Formula	Symmetry	System	Theory	Remark	⁵⁵Mn Fermi contact parameter [MHz]	Axial hyperfine constant b(⁵⁵Mn) (A∥ = A_iso + 2b) [MHz]
ZB gallium arsenide	-	point defect Mn_Ga, charge -1, spin 5/2, about Td symmetry, nucleus: Mn with 4 As at 2.51 Å, part of the defect and with the most spin	PBEsol on HSE06 geometries	transition-metal guests' couplings missed their lab check; the orbital term is left out, and may be large	-46.3	0.00
wurtzite gallium nitride	P6_3mc	Mn_Ga-F_i, charge +2, spin 1/2, about Cs symmetry, nucleus: Mn with 4 N at 1.56 to 1.90 Å, part of the defect and with the most spin	PBEsol on HSE06 geometries	transition-metal guests' couplings missed their lab check; may be spin-contaminated; the orbital term is left out, and may be large	-74.5	-111
MgO	Fm-3m	Mn on Mg's site, charge +1, spin 2, about D4h symmetry, nucleus: Mn with 6 O at 1.98 to 2.17 Å, part of the defect and with the most spin	HSE06	transition-metal guests' couplings missed their lab check; the orbital term is left out, and may be large	-127	31.7
monoclinic zirconia	P2_1/c	point defect Mn_Zr, charge +1, spin 2, about C1 symmetry, nucleus: Mn with 6 O at 1.83 to 2.05 Å, part of the defect and with the most spin	PBEsol on HSE06 geometries	transition-metal guests' couplings missed their lab check; the orbital term is left out, and may be large	-90.7	5.82